Computed values

## amorphous mixed oxide of indium, gallium and zinc in the atomic proportions 2:3:1, O atom (neighbours Ga at 1.82 Å (which has 4 O), Ga at 1.91 Å (5 O), In at 2.17 Å (6 O)), undefected host, quenched structure no. 6
LAK ΔSCF on r²SCAN geometries results
remark: not checked against measurements; a learned potential made the glass
core-level O 1s binding-energy shift (relative to its element's mean in the defect-free film): -0.45 eV

## SiO2 film on the GaN(1-100) substrate, O atom (bonded to 1 Si at 1.61 Å and 1 Ga at 1.78 Å with an angle of 140°; 2.9 Å from the defect's centre; 1.2 Å into the amorphous SiO2 from the interface) at an N vacancy (charge +1; 0.6 Å into the GaN from the interface) in a stack
PBEsol ΔSCF on HSE06 geometries results
remark: atoms' shifts narrowly missed their lab check; one small model of the interface; atoms move off their sites
core-level O 1s binding-energy shift (relative to the mean line inside the amorphous SiO2 without the defect): -0.72 eV
initial-state part of the O 1s shift (relative to the mean line inside the amorphous SiO2 without the defect): 0.28 eV
final-state (screening) part of the O 1s shift (relative to the mean line inside the amorphous SiO2 without the defect): -1.00 eV

## amorphous In-Ga-Zn oxide (In:Ga:Zn = 1:4:1), O atom (neighbours Ga at 1.78 Å (which has 3 O), Ga at 1.88 Å (5 O), Zn at 1.93 Å (5 O); 2.77 Å from the defect) at an O vacancy holding one H (charge -1; as H on metal; the missing O was bonded to 3 Ga; nearest metals Ga at 1.6 Å, Ga at 1.7 Å, Ga at 2.1 Å, Ga at 3.4 Å and Ga at 3.5 Å)
HSE06 ΔSCF on r²SCAN geometries results
remark: not checked against measurements; a learned potential made the glass; metals trap two of the electrons, and in HSE06 such forms are almost never as stable as charge +1; without the cell's charged background, about 0.2 eV higher per unit of positive charge
core-level O 1s binding-energy shift (relative to its element's mean in the defect-free film): -0.82 eV

## amorphous gallium-zinc oxide (1:5 Ga:Zn), O atom (of a hydroxyl; neighbours Zn at 2.07 Å (which has 5 O), Zn at 2.07 Å (5 O), Zn at 2.11 Å (4 O); H at 0.969 Å; 0.97 Å from the defect) at interstitial H (charge -1; as a hydroxyl; nearest metals Zn at 2.4 Å, Zn at 2.5 Å, Zn at 2.6 Å, Zn at 2.6 Å and Zn at 2.8 Å)
LAK ΔSCF on r²SCAN geometries results
remark: a learned potential made the glass; it may ionize in a larger cell; metals trap two of the electrons, and in HSE06 such forms are almost never as stable as charge +1; includes a lasting rearrangement of the glass; without the cell's charged background, about 0.2 eV higher per unit of positive charge
core-level O 1s binding-energy shift (relative to its element's mean in the defect-free film): 1.23 eV

## GeO2/Ge(001) stack, O atom (bonded to 1 H at 0.98 Å and 2 Ge at 1.89 to 2.04 Å; bonded to the added H; 0.5 Å into the amorphous GeO2 from the interface) at interstitial H (charge +1; 0.1 Å into the amorphous GeO2 from the interface) in a stack
r²SCAN ΔSCF on HSE06 geometries results
remark: atoms' shifts narrowly missed their lab check; one small model of the interface
core-level O 1s binding-energy shift (relative to the mean line inside the amorphous GeO2 without the defect): 1.65 eV

## Al2O3/In0.5Ga0.5As(001) with the substrate ending in a cation plane, O atom (bonded to 3 Al at 1.79 to 1.89 Å; 2.8 Å from the defect's centre; 2.6 Å into the amorphous Al2O3 from the interface) at an O vacancy (charge 0; 0.8 Å into the amorphous Al2O3 from the interface) in a stack
r²SCAN ΔSCF on HSE06 geometries results
remark: atoms' shifts narrowly missed their lab check; one small model of the interface; the alloy is an ordered stand-in; atoms move off their sites
core-level O 1s binding-energy shift (relative to the mean line inside the amorphous Al2O3 without the defect): 0.17 eV

## amorphous HfO2 on amorphous In3GaZn2O8, O atom (bonded to 1 O at 1.45 Å and 2 Hf at 2.05 to 2.23 Å; bonded to the added O; 0.9 Å into the amorphous HfO2 from the interface) at interstitial O (charge 0; 1.0 Å into the amorphous HfO2 from the interface) in a stack
HSE06 ΔSCF results
remark: atoms' shifts narrowly missed their lab check; one small model of the interface
core-level O 1s binding-energy shift (relative to the same atom without the defect): 2.48 eV

## (111) facet of Y2O3 in the bixbyite structure, hydroxylated to 3.1 bridging OH per nm², O atom (in ClMoO2; bonded to Mo) of reacted MoO2Cl2 (split into ClMoO2 (on O and Y) and Cl (on Y)), adsorption density 0.52 nm⁻²
HSE06 ΔSCF on r²SCAN+rVV10 geometries results
remark: not checked against measurements; other products may be lower
core-level O 1s binding-energy shift (relative to O bonded to Mo in gaseous MoO2Cl2): -3.67 eV

## amorphous mixed oxide of indium, gallium and zinc in the atomic proportions 1:1:2, O atom (neighbours Zn at 1.95 Å (which has 4 O), In at 2.12 Å (6 O), In at 2.14 Å (5 O), In at 2.29 Å (6 O)), undefected host, quenched structure no. 7
LAK ΔSCF on r²SCAN geometries results
remark: not checked against measurements; a learned potential made the glass
core-level O 1s binding-energy shift (relative to its element's mean in the defect-free film): -0.29 eV

## SiO2 on 4H-SiC(11-20), O atom (bonded to 3 Si at 1.82 to 1.84 Å; 0.3 Å from the defect's centre; 2.5 Å into the 4H-SiC from the interface) at a C vacancy (charge +1; spin moment 1 μB; 2.2 Å into the 4H-SiC from the interface) in a stack
PBEsol ΔSCF on HSE06 geometries results
remark: atoms' shifts narrowly missed their lab check; one small model of the interface; the mean of any spin-split line; atoms move off their sites; includes this model's interface dipole
core-level O 1s binding-energy shift (relative to the mean line inside the amorphous SiO2 without the defect): 1.07 eV

## a-SiO2 on a-InGaZnO4, O atom (bonded to 1 Si at 1.63 Å and 2 In at 2.10 to 2.47 Å; 2.9 Å from the defect's centre; 1.5 Å into the amorphous InGaZnO4 from the interface) at an O vacancy with added N (charge 0; spin moment 1 μB; 1.3 Å into the amorphous InGaZnO4 from the interface) in a stack
r²SCAN ΔSCF on HSE06 geometries results
remark: atoms' shifts narrowly missed their lab check; one small model of the interface; the mean of any spin-split line
core-level O 1s binding-energy shift (relative to the same atom without the defect): -0.25 eV

## a-HfO2 on a-SiO2, O atom (bonded to 1 H at 1.01 Å, 1 Si at 1.65 Å and 1 Hf at 2.24 Å; bonded to the added H; 0.2 Å into the amorphous HfO2 from the interface) at interstitial H (charge +1; 0.1 Å into the amorphous SiO2 from the interface) in a stack
HSE06 ΔSCF results
remark: atoms' shifts narrowly missed their lab check; one small model of the interface
core-level O 1s binding-energy shift (relative to the mean line inside the amorphous HfO2 without the defect): 2.68 eV

## amorphous mixed oxide of indium, gallium and zinc in the atomic proportions 3:2:1, O atom (neighbours Ga at 1.84 Å (which has 4 O), In at 2.11 Å (6 O), In at 2.14 Å (5 O); 2.73 Å from the defect) at an O vacancy (charge 0; the missing O was bonded to 1 In and 2 Ga; nearest metals In at 1.7 Å, Ga at 1.8 Å, Ga at 2.6 Å, Ga at 3.1 Å and In at 3.8 Å)
r²SCAN ΔSCF results
remark: not checked against measurements; a learned potential made the glass
core-level O 1s binding-energy shift (relative to its element's mean in the defect-free film): 0.01 eV

## amorphous indium-zinc oxide (1:1 In:Zn), O atom (neighbours Zn at 1.98 Å (which has 4 O), Zn at 1.98 Å (3 O), Zn at 2.08 Å (6 O), In at 2.23 Å (6 O); 2.5 Å from the defect) at an O vacancy holding one H (charge -1; as H on metal; the missing O was bonded to 1 In and 3 Zn; nearest metals Zn at 2.2 Å, Zn at 2.2 Å, Zn at 2.2 Å, In at 2.3 Å and Zn at 2.7 Å)
HSE06 ΔSCF on r²SCAN geometries results
remark: not checked against measurements; a learned potential made the glass; it may ionize in a larger cell; metals trap two of the electrons, and in HSE06 such forms are almost never as stable as charge +1; without the cell's charged background, about 0.2 eV higher per unit of positive charge
core-level O 1s binding-energy shift (relative to its element's mean in the defect-free film): -0.07 eV

## amorphous Al2O3 on amorphous In3GaZn2O8, O atom (bonded to 1 N at 1.42 Å and 2 In at 2.17 to 2.23 Å; bonded to the added N; 6.9 Å into the amorphous In3GaZn2O8 from the other interface) at an O vacancy with added N (charge +4; spin moment 1 μB; 6.9 Å into the amorphous In3GaZn2O8 from the interface) in a stack
r²SCAN ΔSCF on HSE06 geometries results
remark: atoms' shifts narrowly missed their lab check; one small model of the interface; the mean of any spin-split line; includes a wider rearrangement of the stack; an unsure alignment; atoms move off their sites
core-level O 1s binding-energy shift (relative to the mean line inside the amorphous In3GaZn2O8 without the defect): 3.14 eV

## La2O3(0001) (hexagonal, hydroxylated, 10.0 OH/nm²), surface O atom (bonded to 2 H and 2 La; donating an H bond to O; 0.2 Å above the adsorbate-free surface's top heavy atom) beside reacted B2H6 (rearranged), adsorption density 0.83 nm⁻²
PBEsol ΔSCF on r²SCAN+rVV10 geometries results
remark: its lab check passed, but had no case like this; one of several forms of this termination; the surface is metastable, as it has a lower form; the substrate's O line converged slowly; other products may be lower; a little less sure, as it converged slowly
core-level O 1s binding-energy shift (relative to the substrate's own line): 3.94 eV

## amorphous Al2O3 on amorphous InGa3Zn2O8, O atom (bonded to 1 Al at 1.74 Å, 1 Zn at 1.97 Å and 1 In at 2.18 Å; 3.1 Å from the defect's centre; 2.0 Å into the amorphous InGa3Zn2O8 from the interface) at an O vacancy with added S (charge 0; 0.6 Å into the amorphous Al2O3 from the interface) in a stack
PBEsol ΔSCF on HSE06 geometries results
remark: atoms' shifts narrowly missed their lab check; one small model of the interface; includes a wider rearrangement of the stack
core-level O 1s binding-energy shift (relative to the same atom without the defect): 0.28 eV
initial-state part of the O 1s shift (relative to the same atom without the defect): 0.40 eV
final-state (screening) part of the O 1s shift (relative to the same atom without the defect): -0.12 eV

## SiO2 on Si(001), O atom (bonded to 2 Si at 1.61 to 1.62 Å with an angle of 136°; 3.6 Å from the defect's centre; 0.3 Å into the Si from the interface) at B on Si's site with added H (charge 0; 3.5 Å into the Si from the interface) in a stack
r²SCAN ΔSCF on HSE06 geometries results
remark: atoms' shifts narrowly missed their lab check; one small model of the interface; includes this model's interface dipole
core-level O 1s binding-energy shift (relative to the mean line inside the amorphous SiO2 without the defect): -0.91 eV

## amorphous indium-zinc oxide (1:3 In:Zn), O atom (of a hydroxyl; neighbours Zn at 1.94 Å (which has 4 O), In at 2.06 Å (6 O); H at 0.999 Å; 1.0 Å from the defect) at interstitial H (charge +1; as a hydroxyl; nearest metals Zn at 2.3 Å, Zn at 2.5 Å, In at 2.6 Å, In at 2.9 Å and Zn at 2.9 Å)
HSE06 ΔSCF on r²SCAN geometries results
remark: a learned potential made the glass; includes a lasting rearrangement of the glass; without the cell's charged background, about 0.2 eV higher per unit of positive charge
core-level O 1s binding-energy shift (relative to its element's mean in the defect-free film): 0.82 eV

## amorphous Ga2O3, O atom (neighbours Ga at 1.83 Å (which has 4 O), Ga at 1.86 Å (4 O), Ga at 1.92 Å (5 O)), undefected host, quenched structure no. 5
HSE06 ΔSCF on r²SCAN geometries results
remark: not checked against measurements; a learned potential made the glass
core-level O 1s binding-energy shift (relative to its element's mean in the defect-free film): 0.31 eV

## amorphous mixed oxide of indium, gallium and zinc in the atomic proportions 1:3:6, O atom (neighbours Zn at 1.94 Å (which has 4 O), Zn at 1.96 Å (4 O), Zn at 1.97 Å (4 O), In at 2.36 Å (6 O)), undefected host, quenched structure no. 8
HSE06 ΔSCF on r²SCAN geometries results
remark: not checked against measurements; a learned potential made the glass
core-level O 1s binding-energy shift (relative to its element's mean in the defect-free film): -0.44 eV

## diamond(100)-2×1, clean, symmetric-dimer model, O atom (bonded to Mo) of intact adsorbed MoO2Cl2, adsorption density 0.99 nm⁻²
r²SCAN ΔSCF on r²SCAN+rVV10 geometries results
remark: not checked against measurements; partly dissociated, with a bond stretched by over 18%; less sure, as electrons probably drifted into a level that the hole pulls down
core-level O 1s binding-energy shift (relative to O bonded to Mo in gaseous MoO2Cl2): -1.92 eV
final-state (screening) part of the O 1s shift (relative to O bonded to Mo in gaseous MoO2Cl2): -2.15 eV

## amorphous HfO2/monolayer WSe2 stack, O atom (bonded to 3 Hf at 1.98 to 2.24 Å; 2.0 Å from the defect's centre; 1.4 Å into the amorphous HfO2 from the interface) at an O vacancy (charge +2; 1.5 Å into the amorphous HfO2 from the interface) in a stack
HSE06 ΔSCF on HSE06+D3(BJ) geometries results
remark: atoms' shifts narrowly missed their lab check; one small model of the interface; includes a wider rearrangement of the stack
core-level O 1s binding-energy shift (relative to the mean line inside the amorphous HfO2 without the defect): 0.35 eV

## orthorhombic Hf0.5Zr0.5O2(100) film on an amorphous SiO2 substrate, O atom (bonded to 1 Si at 1.61 Å and 1 Hf at 2.15 Å with an angle of 125°; 6.3 Å from the defect's centre; 0.7 Å into the amorphous SiO2 from the interface) at interstitial H (charge -1; 0.4 Å into the amorphous SiO2 from the interface) in a stack
PBEsol ΔSCF on HSE06 geometries results
remark: atoms' shifts narrowly missed their lab check; one small model of the interface; the alloy is an ordered stand-in
core-level O 1s binding-energy shift (relative to the same atom without the defect): -0.18 eV
initial-state part of the O 1s shift (relative to the same atom without the defect): -0.19 eV
final-state (screening) part of the O 1s shift (relative to the same atom without the defect): 0.01 eV

## amorphous HfO2 with 6.7 F per nm², O atom (bonded to N, and to Hf of the surface) of intact adsorbed N2O, coverage 0.84 per nm²
HSE06 ΔSCF on r²SCAN+rVV10 geometries results
remark: not checked against measurements; one small patch, and a learned potential made the glass; the surface is metastable, as it has a lower form
core-level O 1s binding-energy shift (relative to O bonded to N in gaseous N2O): 0.00 eV

## a-HfO2 on a-InGaZn4O7, O atom (bonded to 3 Hf at 2.00 to 2.77 Å and 1 Zn at 2.07 Å; 2.3 Å from the defect's centre; 3.6 Å into the amorphous HfO2 from the interface) at an O vacancy (charge 0; 3.1 Å into the amorphous HfO2 from the interface) in a stack
HSE06 ΔSCF results
remark: atoms' shifts narrowly missed their lab check; one small model of the interface; includes a wider rearrangement of the stack
core-level O 1s binding-energy shift (relative to the mean line inside the amorphous HfO2 without the defect): -0.43 eV

## HfO2/SiO2 on s-Si0.5Ge0.5(001) (pseudomorphic to Si), O atom (bonded to 4 Hf at 2.09 to 2.49 Å; 4.8 Å into the amorphous HfO2 from the SiO2/HfO2 interface nearest the channel's lower face) in a stack
r²SCAN ΔSCF on HSE06 geometries results
remark: atoms' shifts narrowly missed their lab check; one small model of the interface; the alloy is an ordered stand-in; a final state kept from drawing electrons into an empty level; includes this model's interface dipole
core-level O 1s binding-energy shift (relative to the mean line inside the amorphous SiO2 on the channel's upper face): -0.89 eV

## amorphous gallium-zinc oxide (2:1 Ga:Zn), O atom (neighbours Ga at 1.82 Å (which has 4 O), Ga at 1.82 Å (4 O), Zn at 2.39 Å (5 O); 2.96 Å from the defect) at interstitial H (charge -1; as H on metal; nearest metals Ga at 1.5 Å, Ga at 2.5 Å, Ga at 2.8 Å, Ga at 3.0 Å and Ga at 3.1 Å)
LAK ΔSCF on r²SCAN geometries results
remark: not checked against measurements; a learned potential made the glass; usually not the lowest form at this charge; without the cell's charged background, about 0.2 eV higher per unit of positive charge
core-level O 1s binding-energy shift (relative to its element's mean in the defect-free film): -0.60 eV

## amorphous gallium-zinc oxide (5:1 Ga:Zn), O atom (neighbours Ga at 1.83 Å (which has 4 O), Ga at 1.88 Å (4 O), Ga at 1.99 Å (6 O); 2.36 Å from the defect) at interstitial H (charge -1; as H on metal; nearest metals Zn at 1.6 Å, Ga at 1.7 Å, Ga at 3.0 Å, Ga at 3.1 Å and Ga at 3.6 Å)
r²SCAN ΔSCF results
remark: not checked against measurements; a learned potential made the glass; usually not the lowest form at this charge; without the cell's charged background, about 0.2 eV higher per unit of positive charge
core-level O 1s binding-energy shift (relative to its element's mean in the defect-free film): -0.42 eV

## ordered Hf0.5Zr0.5O2 in Pc, La-F pair (La_Zr–F_O), polar orthorhombic phase, Hf and Zr in alternate (001) planes, charge 0, on the O site with 2 Zr at 2.04 to 2.16 Å and 1 Hf at 2.13 Å, atom: O with 2 Hf at 2.11 to 2.23 Å, 1 Zr at 2.17 Å and 1 La at 2.39 Å, 2.4 Å from the defect
HSE06 ΔSCF on r²SCAN geometries results
remark: such values missed their lab check
core-level O 1s binding-energy shift (relative to the same site in the perfect crystal): -0.32 eV
core-level O 1s binding-energy shift (relative to the mean over O's sites in the perfect crystal): -0.09 eV

## orthorhombic Hf0.5Zr0.5O2(100) film on an amorphous Al2O3 substrate, added O atom (bonded to 1 O at 1.45 Å and 1 Al at 1.81 Å with an angle of 96°; 4.1 Å into the amorphous Al2O3 from the interface) at interstitial O (charge 0; 4.1 Å into the amorphous Al2O3 from the interface) in a stack
HSE06 ΔSCF results
remark: atoms' shifts narrowly missed their lab check; one small model of the interface; the alloy is an ordered stand-in; a lower structure may be missing; includes this model's interface dipole
core-level O 1s binding-energy shift (relative to the mean line inside the orthorhombic Hf0.5Zr0.5O2 without the defect): 2.33 eV

## alpha-beryllium oxide, vacancy-Li pair (Vac_O–Li_Be), charge +1, atom: O with 3 Be at 1.58 to 1.60 Å and 1 Li at 1.77 Å, 1.8 Å from the defect
PBEsol ΔSCF on r²SCAN geometries results
remark: such values missed their lab check
core-level O 1s binding-energy shift (relative to the perfect crystal): -0.35 eV